{"compound": "C14 Laves phase Li2Ca", "system": "relaxed using the r2SCAN functional", "method": "PBEsol + Boltzmann transport with a constant mean free path", "remark": "the same calculation in r2SCAN missed its lab check; a component's sign depends on the scattering that is assumed", "ordinary Hall coefficient for B ∥ a and ωcτ ≪ 1 at 295 K (RH < 0 for electrons) [×10⁻¹⁰ m³/C]": 0.878, "RH (ordinary, B → 0, B ∥ c, T = 295 K, negative if electron-like) [×10⁻¹⁰ m³/C]": -1.60, "direction-averaged initial slope dρ_H/dB of the ordinary Hall resistivity at 295 K (negative if electron-like) [×10⁻¹⁰ m³/C]": 0.053}
{"compound": "β-Si3N4(0001) surface with 6.0 NH2 and 6.0 NH groups per nm²", "system": "etch step (*N)2Si(OH)2 + H2O(g) → (*N)Si(OH)3 + *NH (H2O breaking the Si-N back bond; once the site has reacted with 1 H2O; the site also has a dative bond to *NH2), simulation cell with a 1.50 nm² cross-section parallel to the surface", "method": "r2SCAN+rVV10", "remark": "other bonds change too", "zero-point vibrational energy correction to the reaction energy, separated reactants to product [eV]": 0.04}
{"compound": "monoclinic HfO2 (P21/c)", "system": "εxx = εyy = -1% referred to the polar phase's (101) plane, this phase's own lowest-energy orientation", "method": "r2SCAN meta-GGA", "remark": "not checked against measurements; the monoclinic phase is strongly distorted; functionals disagree widely", "εr^S (static, mean)": 54.1, "static permittivity normal to the film (at fixed strain, with its long axis at about 45° to the film's normal, its twofold axis in the film's plane and the normal within its acute angle)": 31.2, "smallest principal static relative permittivity, strain-clamped": 16.2, "intermediate principal static κ at fixed strain": 27.8, "largest principal static relative permittivity ε^S": 118.4}
{"compound": "clean Cu(111)", "system": "reaction C6H6N* + H2O → aniline + OH* at a full inhibitor layer of aniline (bound by aniline → C6H6N* + ½ H2; 5.4 per nm²), cell footprint 1.48 nm²", "method": "r2SCAN+rVV10", "remark": "this method missed its lab check on layers' densities and losses; the reference surface relaxed to a lower form", "transition-state energy relative to the adsorbed state [eV]": 0.32, "ETS relative to the separated reactants [eV]": 0.11, "ΔE, separated reactants → adsorbed products [eV]": -0.04, "energy of the separated products relative to the separated reactants [eV]": 0.24, "reaction energy between isolated reactants and isolated products, surface annealed [eV]": 0.10, "desorption energy of the gaseous by-product [eV]": 0.28}
{"compound": "PtAl", "space_group": "P2_13", "system": "freestanding 2.19 nm (100) film, 18 atomic layers thick, both Al/Pt surface layers 0.92 Å above the subsurface Al/Pt layer as cut", "method": "PBEsol + non-self-consistent spin-orbit coupling on rescaled r2SCAN geometries", "density of states at the Fermi level [states/(eV atom)]": 0.151}
{"compound": "the gas-phase reaction Al(CH3)2Cp → Al(CH2)Cp + CH4", "method": "PBE0-D3(BJ)", "remark": "the same calculation in ωB97M-V missed its lab check on main-group barriers", "activation enthalpy at 298 K (one step) [kJ mol⁻¹]": 294.7, "Eyring activation entropy at 298 K and 1 bar (single step) [J/(mol K)]": -15}
{"compound": "HfO2 in the monoclinic P21/c phase, La substituting on 12.5% of cation sites and F on 6.25% of anion sites", "system": "fully relaxed, single Hf28La4O60F4 SQS", "method": "r2SCAN+rVV10", "remark": "not checked against measurements", "min(apc, bpc, cpc) [angstrom]": 5.210, "intermediate pseudocubic lattice constant [angstrom]": 5.212, "largest pseudocubic lattice parameter [angstrom]": 5.371}
{"compound": "transfer of one chlorine atom from SiHCl3* to the surface, leaving SiHCl2*, on Ni/Si-terminated NiSi(111) with Si preadsorbed at an areal density of 2.6 nm⁻²", "system": "1.16 nm² of surface per periodic cell", "method": "harmonic transition-state theory on RPBE//rev-vdW-DF2", "300 °C reverse rate constant per site at unit coverages, log10(k/s⁻¹)": -6.2, "log10 of the reactive sticking coefficient at 300 °C": -18.3}
{"compound": "4H-SiC", "space_group": "P63mc", "system": "4H polytype, 300 K, relaxation-time approximation", "method": "HSE06 (partly with r2SCAN force constants) + Boltzmann transport (3- and 4-phonon and isotope scattering)", "frequency at which the cumulative κL reaches 10% of its total [THz]": 1.6, "frequency at which the cumulative κL reaches 50% of its total [THz]": 4.9, "frequency at which the cumulative κL reaches 90% of its total [THz]": 11}
{"compound": "Si2N2O (amorphous)", "system": "one H2O molecule, energetically preferred site in one glass model, centered 2.37 Å from the nearest atom of the unperturbed network, closest approach H–O at 1.72 Å, guest at rest", "method": "r2SCAN+rVV10", "remark": "a learned potential made the glass; for the intact gas, which may also react with the glass", "guest harm. vib. freq. (highest, glass fixed) [1/cm]": 3710, "2nd highest harmonic frequency of the guest (host atoms fixed) [1/cm]": 3290, "harmonic wavenumber ν̃ of the 3rd highest guest mode in a rigid glass matrix [1/cm]": 1620, "harmonic wavenumber ν̃ of the 4th highest guest mode in a rigid glass matrix [1/cm]": 770, "harmonic wavenumber ν̃ of the 5th highest guest mode in a rigid glass matrix [1/cm]": 590, "harmonic wavenumber ν̃ of the 6th highest guest mode in a rigid glass matrix [1/cm]": 490}
{"compound": "a-InGaZnO4", "system": "O atom (of a hydroxyl; neighbours Ga at 2.09 Å (which has 5 O), In at 2.11 Å (5 O), Zn at 2.23 Å (5 O); H at 0.991 Å; 0.99 Å from the defect) at interstitial H (charge +1; as a hydroxyl; nearest metals In at 2.5 Å, Ga at 2.6 Å, Ga at 2.7 Å, Zn at 2.7 Å and In at 3.0 Å)", "method": "r2SCAN meta-GGA", "remark": "such values missed their lab check; a learned potential made the glass", "C_Q(¹⁷O) [MHz]": -4.73, "asymmetry parameter η of the electric field gradient tensor": 0.85}
{"compound": "PbZrO3", "space_group": "Pbam", "system": "Ca on Zr's site", "method": "r2SCAN meta-GGA", "N_unpaired (q = -1)": 1, "N_unpaired (q = -2)": 0.0}
{"compound": "polar orthorhombic ZrO2", "system": "Sb_Zr", "method": "r2SCAN with HSE06 band edges", "remark": "such peaks were too low in GaN; this method missed its lab check on levels", "free-to-bound emission peak (radiative hole capture, initial q = -1) [eV]": 1.98}
{"compound": "CF2 adsorbed on Si(111)-(1×1)-Cl with monolayer Cl termination of the top Si atoms", "system": "associative (non-dissociative) adsorption at 0.87 nm⁻²", "method": "r2SCAN+rVV10", "remark": "at best metastable, as a reacted form is lower in r2SCAN+rVV10", "Bader net charge on the adsorbed molecule or its fragments [e]": -0.01, "change in vacuum level on adsorption [eV]": 0.05}
{"compound": "amorphous GaZnO_x (Ga/Zn = 1/5)", "system": "Zn atom (neighbours O at 1.89, 1.89, 1.97 and 2.27 Å; nearest metal Zn at 2.52 Å; 2.69 Å from the defect) at an O vacancy (charge +1; the missing O was bonded to 1 Ga and 3 Zn; nearest metals Ga at 1.7 Å, Zn at 1.9 Å, Zn at 2.2 Å, Zn at 2.7 Å and Zn at 3.3 Å)", "method": "HSE06 on r2SCAN geometries", "remark": "not checked against measurements; a learned potential made the glass; the structure isn't a minimum in HSE06; the isotropic part lacks core polarization; this form is never the stable one in HSE06", "isotropic ⁶⁷Zn hyperfine coupling constant [MHz]": -6.2, "smallest-magnitude principal value of the ⁶⁷Zn hyperfine tensor [MHz]": -5.7, "⁶⁷Zn hyperfine tensor eigenvalue of second-largest magnitude [MHz]": -6.2, "zinc-67 principal hyperfine parameter A of largest magnitude [MHz]": -6.6}
{"compound": "the gas-phase reaction Sn(tBu)Cl3 → SnHCl3 + Me2C=CH2", "method": "PBE0-D3(BJ)", "remark": "not checked against measurements", "ΔrH(298 K) [kJ mol⁻¹]": 128.0, "ΔS_rxn at 298 K and 1 bar [J/(mol K)]": 176}
{"compound": "Cu_5 adsorbed on a 2D h-BN monolayer", "system": "prior to any reaction with the substrate", "method": "rev-vdW-DF2", "remark": "the same calculation in r2SCAN+rVV10 missed its lab check; the flat form may be barely stable, or a saddle; the flat form isn't level", "energy of the heaped or upright form less the flat-lying form [eV]": -0.22}
{"compound": "reaction star-C4* → CCC* + C* on Ni-terminated δ-Ni2Si(100) (axes b < a < c)", "system": "star-C4: three bare carbon atoms around a fourth", "method": "optB88-vdW//rev-vdW-DF2", "remark": "the same calculation in rev-vdW-DF2 missed its lab check; the surface itself rearranges", "activation energy from the adsorbed reactant [eV]": 0.84}
{"compound": "gas-phase reaction Co(acac)2 → Co(acac)(CH3) + CH3C(O)CHCO", "system": "acac: acetylacetonate", "method": "RPBE//PBE0-D3(BJ)", "remark": "not checked against measurements", "heat of reaction, ΔH, at 298 K [kJ mol⁻¹]": 224.8}
{"compound": "(101) face of low cristobalite (SiO2) bearing 4.9 F atoms per nm²", "system": "etch step (*O)SiF3 + HF(g) + HF(g) → *OH + HF(g) + SiF4(g) (HF breaking the last Si-O back bond, with a second HF as the proton's relay; once the site has reacted with 2 HF), computational cell spanning 1.63 nm² in the surface plane", "method": "transition-state theory on rev-vdW-DF2//r2SCAN+rVV10", "remark": "r2SCAN+rVV10 missed its lab check on barriers; a lower adsorbed state, with the proton already passed, may exist", "log10 of the forward rate constant (s⁻¹) at 25 °C, starting from the adsorbed reactant": -8.1, "log10 of the forward rate constant (s⁻¹) at 250 °C, starting from the adsorbed reactant": 0.4, "log10 of the forward rate constant (s⁻¹) at 600 °C, starting from the adsorbed reactant": 4.9}
{"compound": "Si(001)-(2×1)-Cl surface with the in-plane lattice strained +3.0% from its unstrained value", "system": "reaction Sn (second layer) + Si (top layer) → Sn (top layer) + Si (second layer) (direct exchange between the top two layers; the two bonded atoms swap places directly, with no adatom or vacancy to help), cell cross-section 2.51 nm² parallel to the surface", "method": "transition-state theory on rev-vdW-DF2//r2SCAN+rVV10", "remark": "not checked against measurements", "common logarithm of the reaction rate constant over the barrier (s⁻¹) at T = 400 °C": -9.1, "common logarithm of the reaction rate constant over the barrier (s⁻¹) at T = 600 °C": -3.9, "common logarithm of the reaction rate constant over the barrier (s⁻¹) at T = 800 °C": -0.7, "common logarithm of the reaction rate constant over the barrier (s⁻¹) at T = 1000 °C": 1.6}
{"compound": "surface reaction CNH_ads → CN_ads + H_ads on IrAl(110), Al/Ir termination", "method": "RPBE//rev-vdW-DF2", "remark": "not checked against measurements", "reaction energy for separately adsorbed reactants and products [eV]": 0.20}
{"compound": "initially bare diamond(100), with symmetric dimers (2×1), after adsorbing 7.9 F per nm²", "system": "removal of one surface atom as CF(g), 1.01 nm² cell", "method": "rev-vdW-DF2//r2SCAN+rVV10", "remark": "not checked against measurements; an upper bound; its electronic state is in doubt; r2SCAN+rVV10's magnetism here may be an artefact", "E_removal (easiest site found, any ligands from the surface) [eV]": 8.61}
{"compound": "rutile TiO2 with 1 Al for Ti and 1 Ta for Ti in 8 formula units", "system": "lowest arrangement found, (001) film at +2% biaxial strain, space group Cm", "method": "r2SCAN+rVV10", "remark": "not checked against measurements", "elastic strain energy relative to the stress-free state [meV per formula unit]": 27.6, "average in-plane stress (tensile positive) [GPa]": 6.7}